[DFT-HSE06] wurtzite AlN, defect pair of substitutional Si on the Al site and a N interstitial (Si_Al–N_i), charge +1, spin 1/2, about Cs symmetry, nucleus: Al with 5 N at 1.90 to 2.17 Å, 2.17 Å from the atom with the most spin (remark: the isotropic part lacks core polarization): a_iso(²⁷Al) = -6.28 MHz, ²⁷Al anisotropic hyperfine constant b (A∥ = a + 2b) = 0.50 MHz
[DD-RSH-CAM] GaAl3P4 (P-43m), Re on Ga's site, an ordered alloy: closest rhenium–phosphorus distance, charge state -1 = 2.32 Å, Re off-site displacement, q = -1 = 0.08 Å
[DFT-HSE06] O interstitial near the amorphous La2O3/amorphous SiO2 interface, 4.4 Å into the amorphous La2O3 from interface 1, bonded to 2 La + 1 Si at charge +2, bonded to 2 La + 1 Si at charge -2 (remark: one site in one model; a metastable level; includes a wider rearrangement of the stack; the defect moves or rebonds away from this site; not converged with the cell's size; its depth differs with its charge; this method missed its lab check): thermodynamic transition level ε(+1/0) relative to the valence band maximum of amorphous SiO2 = 2.79 eV, conduction band minimum of amorphous SiO2 minus the (+1/0) charge transition level = 4.68 eV
[optB88-vdW//rev-vdW-DF2] reaction Al(EtCp)(CH3)2* → Al(EtCp)(CH3)* + CH3* on Al-terminated Ni2Al3(10-11) (remark: the same calculation in rev-vdW-DF2 missed its lab check; the saddle has no imaginary mode on a rigid slab; the saddle is mainly another motion than the bond's breaking; further bonds break past the saddle): E_a,app (from the gas-phase reactant) = -1.88 eV
[B2GP-PLYP-D3(BJ)//ωB97X-D3(BJ)] gas-phase ion-pair formation e⁻ + BMe2(NiPr2) → BMe2⁻ + NiPr2⁺ (rearranged) + e⁻ (remark: not checked against measurements): thermodynamic threshold energy at 0 K = 9.69 eV
[rev-vdW-DF2] bare hexagonal La2O3(0001), ordered monolayer of the phosphonic acid C12H27O3P (R-PO(OH)2 → RPO3H* + H*, R = dodecyl, H* on a surface anion), 3.74 molecules per nm², 2 per cell (remark: this kind of calculation missed its lab check; such tilts were far too large; protons moved, so the layer isn't quite the equation's product; includes a rearrangement of the surface): average chain tilt angle with respect to the surface normal = 48.5 deg
[r2SCAN+rVV10 with HSE06 band edges] Te-I, Fe in an interstitial position (Fe_i), in the growth that favours it most, with chemical potentials relative to the elements of -0.3 eV for Fe (remark: an unsure finite-size correction; a lower state may be missing; not checked against measurements): E_f(q = +2, E_F = E_VBM) = 0.99 eV, E_f(q = +1, E_F = E_VBM) = 1.07 eV, E_f(q = 0, E_F = E_VBM) = 1.66 eV, E_f(q = -1, E_F = E_VBM) = 2.29 eV, E_f(q = -2, E_F = E_VBM) = 3.56 eV, formation energy ΔE_f with the Fermi level at the center of the bandgap = 1.38 eV
[HISS + one-dimensional multiphonon theory with HSE06 coupling] diamond cubic Si (Fd-3m), defect pair of a substitutional As impurity and Cl in an interstitial position (As_Si–Cl_i), net spin 0 μB at charge +2 and 1 μB at charge +1 (remark: one charge is never the lowest (negative U); the pair isn't bound at some charges; such values missed their lab check badly, and real capture can be far faster): hole-capture cross section of the +1 charge state at 300 K, direct multiphonon process = 5.2e-20 cm²